Relaxed structures from a DFT study of randomly placed Zr atoms on Ti sites in TiSi2 (Fddd); 24.8 per 100 lattice sites, or 74% of the Ti sites

They can include metastable forms, forms that only their symmetry keeps from distorting, and reference structures, such as a clean host or a free molecule. Many lattices were held, and may come from another functional. Learned potentials proposed many of the starting structures, and made any amorphous part.

A periodic cell (140 Si, 18 Ti and 52 Zr atoms), relaxed in PBEsol with the lattice free:
210
Lattice="-4.99 -12.7382 4.4118 4.9918 4.2526 13.2561 -12.4808 8.4978 4.4215" pbc="T T T"
Si -1.235 -3.517 2.211
Zr -3.752 -2.149 2.227
Si -1.243 -0.805 2.207
Si -3.744 0.801 2.201
Si -4.951 -11.317 4.345
Ti -5.007 -8.479 4.405
Si -2.566 -7.135 4.408
Si -5.012 -5.678 4.408
Zr -7.497 -4.265 4.429
Zr -2.524 -4.254 4.418
Si -2.503 -1.314 4.426
Zr -5.019 0.012 4.42
Zr 0.025 -0.007 4.421
Si -2.494 1.333 4.409
Si -4.985 2.94 4.405
Zr -7.481 4.244 4.398
Si -9.935 5.604 4.355
Si -5.041 -2.892 4.48
Si -7.516 -1.347 4.469
Si -7.575 1.329 4.452
Si -9.954 2.848 4.471
Si -3.771 -9.18 6.548
Si -6.209 -7.683 6.549
Zr -6.233 -10.599 6.587
Si -8.728 -9.228 6.59
Si -11.229 -7.664 6.592
Ti -8.727 -6.359 6.59
Ti -3.765 -6.354 6.594
Si -11.216 -5.056 6.623
Si -1.303 -5.059 6.63
Si -6.232 -5.031 6.625
Si -8.712 -3.464 6.638
Si -3.808 -3.482 6.626
Zr -11.244 -2.119 6.629
Ti -6.27 -2.122 6.627
Zr -1.253 -2.13 6.636
Si -13.782 -0.783 6.642
Si -3.811 -0.827 6.639
Si -8.753 -0.73 6.569
Si -11.196 0.784 6.581
Si -6.308 0.783 6.616
Si -1.246 0.8 6.627
Ti -13.742 2.091 6.642
Ti -8.747 2.123 6.636
Zr -3.773 2.112 6.635
Zr 1.277 2.116 6.622
Si -11.231 3.419 6.623
Si -6.297 3.431 6.638
Si -1.253 3.452 6.62
Si -8.714 4.988 6.624
Si -3.742 5.041 6.606
Zr -11.199 6.368 6.631
Zr -6.23 6.37 6.63
Si -8.69 7.736 6.688
Si -4.989 -9.82 8.824
Zr -7.473 -8.472 8.796
Zr -2.488 -8.519 8.828
Si -9.958 -7.131 8.758
Si -4.96 -7.14 8.76
Si -12.49 -5.598 8.78
Si -7.514 -5.582 8.77
Si -2.542 -5.609 8.782
Zr -0.007 -4.25 8.833
Zr -14.967 -4.239 8.841
Zr -9.985 -4.238 8.844
Si -12.486 -2.926 8.848
Si -7.481 -2.892 8.792
Si -5.043 -1.353 8.794
Si -15.059 -1.325 8.786
Si -9.997 -1.318 8.841
Si 0.016 -1.313 8.848
Zr -12.505 0.017 8.816
Zr -7.514 0.002 8.823
Zr -2.519 0.009 8.838
Si 0.004 1.34 8.838
Si -9.975 1.353 8.774
Si -12.516 2.901 8.767
Si -7.492 2.879 8.831
Si -2.51 2.954 8.824
Si 2.548 2.962 8.822
Zr -9.976 4.242 8.832
Zr -5.009 4.267 8.829
Zr 0.002 4.274 8.842
Si -12.476 5.565 8.843
Zr -5.019 -4.246 8.851
Si -2.522 -2.925 8.854
Si -5.05 1.354 8.895
Si -7.504 5.657 8.886
Si -2.527 5.668 8.887
Si -9.893 7.156 8.883
Si -3.737 -7.695 11.03
Zr -6.244 -6.364 11.035
Si -16.216 -3.421 11.047
Zr -13.736 -2.089 11.029
Si -11.229 -0.783 11.036
Si -6.253 -0.733 11.044
Si -13.799 0.834 11.019
Si -3.798 0.842 11.046
Zr -11.241 2.132 11.024
Ti -6.253 2.149 11.042
Zr -1.257 2.16 11.045
Si -8.691 3.485 11.035
Si 1.262 3.517 11.044
Si -6.248 5.037 11.046
Si -1.264 5.105 11.046
Ti -3.752 6.388 11.042
Si -11.17 7.672 11.044
Si -6.256 7.689 10.989
Si -8.672 9.209 10.988
Zr -1.253 -6.365 11.056
Si -8.715 -5.001 11.094
Si -3.756 -5.032 11.061
Si -11.25 -3.462 11.101
Si -6.267 -3.47 11.115
Si -1.259 -3.448 11.065
Zr -8.726 -2.108 11.053
Zr -3.768 -2.107 11.072
Zr 1.256 -2.127 11.077
Si -1.255 -0.788 11.055
Si -8.692 0.833 11.061
Si 1.258 0.817 11.053
Si -3.793 3.501 11.051
Si -11.182 5.056 11.058
Ti -8.716 6.368 11.05
Si -9.96 -2.962 13.248
Si -7.445 1.346 13.211
Si -5.016 2.89 13.211
Zr 2.521 4.283 13.237
Si -9.953 5.612 13.221
Si -4.987 5.611 13.197
Si 0.025 5.621 13.185
Si -7.494 7.157 13.191
Si -2.512 7.154 13.184
Zr -9.96 8.524 13.246
Zr -4.98 8.508 13.211
Si -2.471 -7.148 13.321
Si 0.012 -5.653 13.312
Si -9.944 -5.573 13.289
Si -5.021 -5.574 13.304
Ti -12.445 -4.256 13.253
Ti -7.489 -4.25 13.253
Zr -2.503 -4.26 13.285
Si -14.901 -2.95 13.252
Si -5.06 -2.923 13.313
Si -0.031 -2.9 13.328
Si -12.462 -1.389 13.261
Si -7.454 -1.415 13.324
Si -2.475 -1.363 13.329
Zr -9.968 -0.007 13.271
Zr -4.986 -0.021 13.265
Zr 0.008 -0.003 13.269
Si -12.485 1.312 13.256
Si -2.495 1.318 13.25
Si 2.508 1.333 13.255
Si -9.977 2.926 13.258
Si 0.013 2.948 13.266
Zr -7.476 4.252 13.263
Zr -2.508 4.266 13.258
Si -7.469 9.877 13.258
Si -1.182 -7.67 15.41
Si -6.279 -4.965 15.409
Si -8.647 -3.499 15.408
Zr -1.262 6.379 15.449
Si -3.743 7.757 15.434
Ti -3.735 -6.336 15.451
Si -1.202 -4.977 15.512
Si -3.737 -3.454 15.468
Si 1.198 -3.509 15.522
Zr -11.188 -2.14 15.466
Ti -6.222 -2.127 15.493
Ti -1.255 -2.141 15.491
Si 1.23 -0.852 15.479
Si -13.668 -0.767 15.517
Si -8.673 -0.824 15.475
Si -3.748 -0.829 15.483
Si -1.257 0.741 15.479
Si -11.254 0.763 15.528
Si -6.223 0.75 15.471
Zr -8.729 2.105 15.474
Zr -3.748 2.12 15.466
Si -11.23 3.442 15.475
Si -1.259 3.441 15.469
Si -6.215 3.483 15.516
Si -8.721 5.042 15.483
Si -3.782 5.022 15.52
Zr -6.235 6.394 15.464
Si -8.732 7.716 15.465
Si -6.17 9.341 15.456
Zr -8.71 10.651 15.468
Si -2.477 -5.563 17.592
Zr -4.994 -4.231 17.639
Si -7.487 -2.856 17.667
Si -2.468 -2.892 17.671
Si -4.994 -1.361 17.677
Si -9.979 -1.325 17.721
Ti -12.467 0.011 17.685
Zr -7.491 0.021 17.689
Si -10.049 1.344 17.721
Si -4.988 1.372 17.682
Si -7.465 2.96 17.666
Ti -5.002 4.25 17.677
Zr -9.997 4.261 17.701
Si -7.473 5.602 17.732
Zr -7.461 8.51 17.665
Si -7.471 11.442 17.687
Si -9.948 7.154 17.75
Si -11.209 -0.701 19.831
Ti -8.713 -2.097 19.863
Si -8.784 0.806 19.88
Ti -11.235 2.148 19.876

A periodic cell (140 Si, 18 Ti and 52 Zr atoms), relaxed in PBEsol with the lattice free:
210
Lattice="-12.4708 -4.2465 -0.0022 2.4995 -12.7509 8.8413 -2.4929 8.4964 13.2539" pbc="T T T"
Zr -11.187 -6.377 2.214
Si -1.206 -3.489 2.156
Si -11.223 -3.442 2.231
Zr -8.737 -2.132 2.221
Zr -3.746 -2.131 2.203
Si -6.274 -0.778 2.154
Si -1.23 -0.795 2.216
Si -8.688 -5.02 2.286
Si -6.27 -3.483 2.264
Zr -9.961 -8.497 4.388
Si 0.012 -5.614 4.413
Zr -2.491 -4.26 4.414
Ti -7.481 -4.248 4.448
Si -5.028 -2.95 4.409
Si 0.015 -2.942 4.42
Si -7.496 -1.376 4.436
Si -2.486 -1.341 4.426
Zr -5 -0.008 4.428
Si -2.468 1.31 4.439
Si -2.505 -7.166 4.476
Si -7.496 -7.086 4.478
Si -9.887 -5.579 4.474
Si -5.004 -5.598 4.487
Zr -12.429 -4.269 4.453
Si -9.945 -2.91 4.497
Si -12.434 -1.358 4.484
Si -8.699 -11.951 6.558
Zr -11.229 -10.616 6.634
Zr -6.23 -10.61 6.609
Zr -1.267 -10.622 6.632
Si 1.217 -9.269 6.571
Si -8.72 -9.239 6.624
Si -3.745 -9.249 6.615
Si -11.143 -7.666 6.63
Si -6.236 -7.667 6.625
Si -1.253 -7.723 6.572
Ti -8.714 -6.369 6.642
Ti -3.745 -6.376 6.635
Si -1.287 -5.075 6.644
Si -6.287 -5.046 6.595
Si -8.752 -3.539 6.64
Si -3.735 -3.502 6.636
Ti -11.196 -2.13 6.637
Zr -6.251 -2.149 6.638
Si -3.737 -0.818 6.647
Si -11.236 0.759 6.643
Zr -3.731 2.115 6.647
Si -1.188 3.438 6.638
Si -11.114 -4.994 6.694
Zr -1.205 -2.118 6.651
Si -8.743 -0.796 6.687
Si -6.265 0.764 6.696
Si -1.169 0.819 6.664
Si -9.973 -15.678 8.837
Si -7.431 -14.065 8.818
Si -2.554 -14.073 8.84
Ti -4.991 -12.759 8.809
Zr -0.015 -12.767 8.826
Zr -9.969 -12.725 8.813
Si -2.557 -11.451 8.827
Si -7.425 -11.429 8.83
Si -4.989 -9.859 8.837
Si -9.966 -9.797 8.83
Si 0.006 -9.819 8.835
Zr -7.487 -8.469 8.844
Zr -2.49 -8.502 8.824
Si -4.965 -7.151 8.782
Si -9.965 -7.048 8.841
Si -7.571 -5.569 8.803
Si -2.486 -5.625 8.834
Zr -5.008 -4.261 8.836
Ti -9.963 -4.229 8.85
Zr 0.021 -4.233 8.832
Si -12.358 -2.907 8.807
Si -7.536 -2.905 8.834
Si -2.49 -2.939 8.843
Si -9.977 -1.391 8.791
Si -5.019 1.302 8.85
Si -7.487 2.876 8.847
Zr -4.986 4.243 8.849
Si -0.033 -7.126 8.895
Si -12.359 -5.569 8.892
Si -5.038 -1.321 8.855
Zr -12.453 -0.003 8.873
Ti -7.507 -0.007 8.853
Zr -2.455 -0.019 8.861
Si -9.967 1.326 8.898
Si -2.48 2.911 8.853
Si -8.715 -13.54 11.036
Si -6.2 -11.981 10.992
Zr -8.73 -10.619 11.033
Si -6.233 -9.302 11.037
Si -3.686 -7.671 11.05
Si 1.209 -7.65 11.041
Ti -11.207 -6.384 11.037
Zr -6.242 -6.365 11.027
Si -8.809 -5.049 11.003
Si -3.682 -5.049 11.033
Si -11.218 -3.577 11.047
Si -1.181 -3.459 11.048
Zr -8.761 -2.14 11.041
Si -6.284 -0.775 11.005
Si -8.77 0.75 11.048
Ti -11.227 2.104 11.04
Zr -1.208 2.108 11.041
Si -8.778 3.418 11.04
Zr -3.748 6.397 11.024
Si -1.237 -11.936 11.055
Zr -3.737 -10.613 11.057
Zr 1.26 -10.605 11.064
Si -11.216 -9.216 11.085
Si -1.241 -9.24 11.057
Si -8.812 -7.709 11.082
Ti -1.242 -6.347 11.052
Si -6.251 -3.443 11.06
Zr -3.723 -2.111 11.056
Si -1.13 -0.804 11.095
Si -11.199 -0.728 11.107
Si -13.713 0.787 11.106
Si -3.721 0.812 11.054
Zr -6.241 2.121 11.059
Si -3.687 3.484 11.1
Si -6.237 5.052 11.05
Zr -4.983 -8.489 13.243
Si -7.531 -7.198 13.225
Si -12.393 -7.11 13.208
Si -2.48 -7.105 13.244
Si -10.062 -5.626 13.208
Si 0.014 -5.576 13.204
Si -10.034 -2.915 13.246
Ti -9.98 -0.019 13.242
Si -12.423 1.314 13.211
Si -7.537 1.29 13.241
Si -10 2.82 13.2
Si -4.942 5.555 13.249
Zr -7.469 -12.748 13.266
Si -9.966 -11.376 13.256
Si -4.988 -11.426 13.267
Si -7.524 -9.806 13.256
Si -2.485 -9.818 13.282
Ti -9.982 -8.492 13.251
Zr 0.017 -8.49 13.274
Si -4.962 -5.594 13.292
Zr -7.511 -4.272 13.265
Ti -12.458 -4.238 13.268
Zr -2.48 -4.218 13.255
Si -4.999 -2.931 13.253
Si -12.468 -1.337 13.251
Si -7.544 -1.339 13.26
Si -2.421 -1.289 13.258
Zr -4.982 -0.014 13.256
Si -2.437 1.355 13.268
Si -4.931 2.932 13.254
Zr -12.458 4.229 13.27
Zr -7.491 4.232 13.257
Ti -2.47 4.247 13.253
Si -9.986 5.603 13.254
Si -2.485 7.114 13.259
Si -8.753 -9.259 15.408
Si -11.191 -7.722 15.406
Zr -8.728 -6.351 15.439
Ti -3.735 -6.379 15.441
Si -13.737 -0.777 15.396
Si -8.771 -0.782 15.408
Si -11.185 0.764 15.389
Zr -11.231 -10.614 15.464
Zr -6.249 -10.628 15.478
Si -3.741 -9.258 15.461
Si -6.192 -7.673 15.451
Si -1.29 -7.686 15.461
Si -1.295 -5.074 15.459
Si -11.228 -5.008 15.459
Si -6.158 -5.033 15.501
Si -8.764 -3.463 15.513
Si -3.77 -3.531 15.516
Zr -1.236 -2.153 15.456
Zr -11.242 -2.135 15.456
Zr -6.245 -2.129 15.462
Si -3.709 -0.797 15.51
Si -1.243 0.728 15.473
Si -6.238 0.792 15.462
Zr -8.733 2.121 15.473
Zr -3.733 2.096 15.477
Si -6.229 3.437 15.462
Si -9.969 -7.13 17.647
Si -4.957 -7.092 17.605
Si -2.585 -5.577 17.62
Si -9.945 -9.853 17.719
Zr -7.475 -8.496 17.651
Si 0.011 -7.187 17.683
Si -12.479 -5.553 17.653
Si -7.48 -5.551 17.663
Ti -9.979 -4.256 17.663
Ti -5.01 -4.235 17.679
Zr -0.004 -4.25 17.658
Si -12.481 -2.946 17.667
Si -7.485 -2.947 17.667
Si -2.543 -2.889 17.668
Si -9.985 -1.378 17.653
Si -4.963 -1.353 17.663
Zr -7.495 -0.008 17.661
Ti -2.495 -0.001 17.663
Si -3.781 -5.022 19.812
Si -11.171 -9.309 19.864
Si -8.734 -7.759 19.877
Zr -11.22 -6.365 19.865
Zr -6.241 -6.395 19.861
Si -8.717 -5.004 19.856
Si -6.252 -3.503 19.875
Si -1.254 -3.433 19.877

A periodic cell (140 Si, 18 Ti and 52 Zr atoms), relaxed in PBEsol with the lattice free:
210
Lattice="-12.4705 -0.0004 -4.4094 -2.5014 -12.7499 8.8384 -2.5029 8.4979 13.2542" pbc="T T T"
Zr -11.23 -2.123 -2.196
Si -8.674 -0.777 -2.163
Si -11.215 0.804 -2.218
Si -12.486 -5.583 0.015
Zr -9.982 -4.246 0.01
Si -7.48 -2.885 0.012
Si -9.925 -1.294 -0.003
Zr -12.473 -0.003 -0.005
Ti -7.465 0.003 -0.003
Zr -2.507 -0.011 -0.024
Si -9.924 1.323 0
Si -12.504 -2.897 0.056
Si -5.003 -1.357 0.056
Zr -11.228 -6.38 2.233
Si -13.729 -5 2.226
Si -11.272 -3.431 2.222
Ti -13.735 -2.127 2.211
Zr -8.734 -2.132 2.226
Ti -3.751 -2.147 2.209
Si -11.271 -0.816 2.217
Si -6.235 -0.785 2.161
Si -1.302 -0.838 2.212
Si -13.723 0.759 2.217
Si -8.698 0.769 2.151
Si -3.75 0.752 2.201
Zr -11.21 2.129 2.215
Zr -6.243 2.132 2.208
Si -13.756 -7.73 2.267
Si -8.692 -5.033 2.267
Si -6.238 -3.477 2.264
Si -13.686 3.489 2.27
Si -12.521 -9.803 4.418
Zr -9.988 -8.496 4.431
Si -12.527 -7.189 4.441
Si -7.49 -7.143 4.424
Si -9.925 -5.563 4.432
Si -5.055 -5.548 4.416
Ti -7.494 -4.231 4.433
Zr -2.51 -4.245 4.407
Si -5.006 -2.901 4.373
Si -12.511 -1.353 4.384
Si -7.487 -1.353 4.432
Si -2.51 -1.377 4.408
Zr -9.982 0.011 4.408
Zr -5 0.005 4.42
Si -2.505 1.324 4.436
Si -12.476 1.382 4.429
Si -7.49 1.379 4.426
Si -9.972 2.961 4.424
Si -5.044 2.957 4.438
Ti -12.46 4.267 4.43
Zr -12.463 -4.261 4.455
Si -9.944 -2.947 4.459
Si -8.732 -12.01 6.618
Zr -11.217 -10.629 6.604
Zr -6.249 -10.628 6.614
Si -13.748 -9.262 6.589
Si -8.73 -9.315 6.639
Si -11.248 -7.695 6.649
Si -6.242 -7.698 6.632
Zr -3.76 -6.357 6.624
Si -6.29 -5.029 6.586
Si -3.712 -3.427 6.641
Zr -6.249 -2.135 6.645
Si -13.738 -0.802 6.645
Si -8.741 -0.795 6.634
Si -3.708 -0.803 6.627
Si -11.234 0.805 6.638
Si -6.241 0.816 6.644
Zr -13.747 2.112 6.646
Zr -8.732 2.146 6.641
Zr -3.753 2.148 6.648
Si -11.26 3.476 6.575
Si -6.264 3.553 6.587
Si -13.72 4.994 6.635
Si -8.647 5.058 6.581
Si -3.714 -9.268 6.669
Zr -13.721 -6.352 6.667
Zr -8.75 -6.401 6.662
Si -11.195 -5.016 6.726
Si -8.743 -3.509 6.658
Si -13.724 -3.435 6.653
Zr -11.234 -2.124 6.653
Si -7.529 -11.452 8.818
Si -2.496 -11.395 8.818
Si -9.998 -9.86 8.833
Si -14.978 -9.829 8.847
Si -4.963 -9.813 8.824
Ti -2.508 -8.496 8.837
Zr -5.032 -4.231 8.844
Si -2.471 -2.896 8.802
Si -15.022 1.324 8.844
Si -9.982 1.307 8.834
Si -12.522 2.939 8.847
Si -2.454 2.954 8.842
Ti -14.982 4.244 8.835
Zr -9.969 4.257 8.81
Zr -4.982 4.254 8.841
Si -12.516 5.566 8.824
Si -2.455 5.559 8.84
Si -7.446 5.654 8.767
Si -14.965 7.128 8.828
Si -9.9 7.2 8.826
Zr -12.485 -8.494 8.869
Zr -7.505 -8.479 8.867
Si -14.97 -7.178 8.862
Si -4.962 -7.178 8.853
Si -10.022 -7.088 8.941
Si -12.403 -5.584 8.917
Si -2.515 -5.618 8.851
Si -7.571 -5.535 8.873
Zr -14.974 -4.254 8.856
Ti -9.984 -4.238 8.869
Si -12.452 -2.923 8.912
Si -7.577 -2.906 8.9
Si -14.994 -1.357 8.907
Si -9.961 -1.408 8.905
Si -5.005 -1.304 8.851
Zr -12.487 -0.012 8.859
Zr -7.487 -0.004 8.853
Zr -2.514 0.024 8.861
Si -5.022 1.365 8.902
Si -7.451 2.895 8.889
Zr -3.752 -10.643 11.043
Si -3.73 -7.726 11.003
Si -3.776 -5.052 11.05
Si -11.181 -3.501 11.024
Ti -13.708 -2.135 11.049
Zr -11.233 2.107 11.044
Ti -6.242 2.123 11.049
Si -8.694 3.419 11.025
Si -13.763 3.475 11.004
Si -6.237 4.994 11.047
Si -11.228 5.05 11.035
Zr -8.714 6.346 11.043
Zr -3.758 6.367 11.031
Si -6.27 7.721 10.973
Si -6.246 -9.312 11.06
Si -11.207 -9.206 11.118
Si -13.71 -7.699 11.124
Si -8.824 -7.688 11.114
Ti -11.228 -6.357 11.092
Zr -6.286 -6.376 11.056
Si -13.673 -5.016 11.051
Si -8.795 -4.953 11.071
Si -6.341 -3.45 11.095
Ti -8.753 -2.128 11.071
Zr -3.77 -2.13 11.058
Si -11.222 -0.848 11.056
Si -6.261 -0.73 11.112
Si -13.739 0.76 11.066
Si -8.694 0.781 11.057
Si -3.835 0.79 11.108
Si -3.76 3.463 11.102
Si -12.422 -7.17 13.229
Si -14.916 -2.922 13.196
Si -5.052 -2.915 13.249
Si -12.467 -1.392 13.242
Si -7.489 -1.405 13.208
Zr -9.969 -0.019 13.246
Si -7.408 1.311 13.202
Si -5.002 2.848 13.198
Ti -9.99 -8.483 13.267
Zr -5.008 -8.48 13.267
Si -7.569 -7.114 13.3
Si -9.941 -5.669 13.26
Si -14.947 -5.622 13.264
Si -5.072 -5.545 13.257
Zr -12.423 -4.27 13.26
Ti -7.528 -4.248 13.253
Si -9.936 -2.906 13.254
Zr -14.979 -0.015 13.271
Ti -4.999 -0.024 13.262
Si -12.476 1.311 13.271
Si -9.98 2.916 13.252
Zr -7.489 4.244 13.259
Si -4.995 5.576 13.296
Ti -8.745 -6.368 15.448
Si -6.341 -5.027 15.41
Si -8.781 -3.547 15.448
Ti -11.214 -2.154 15.425
Zr -16.197 -2.147 15.445
Si -3.749 -0.781 15.421
Si -6.222 0.747 15.399
Zr -8.73 2.086 15.442
Si -3.767 5.02 15.401
Si -6.304 -7.652 15.459
Zr -13.692 -6.382 15.465
Zr -3.76 -6.349 15.46
Si -16.205 -5.06 15.453
Si -11.132 -5.005 15.504
Si -13.651 -3.443 15.462
Si -3.712 -3.412 15.467
Zr -6.264 -2.143 15.455
Si -8.783 -0.858 15.459
Si -13.663 -0.828 15.45
Si -11.235 0.741 15.457
Zr -3.766 2.12 15.455
Si -6.251 3.465 15.459
Si -7.568 -5.599 17.615
Zr -5.006 -4.264 17.642
Si -12.386 -2.91 17.623
Si -10.026 -1.414 17.608
Zr -14.941 -4.249 17.671
Ti -9.98 -4.248 17.667
Si -7.555 -2.963 17.65
Si -5.001 -1.339 17.662
Zr -7.499 -0.015 17.658
Si -5.009 1.326 17.676
Si -6.25 -3.445 19.854
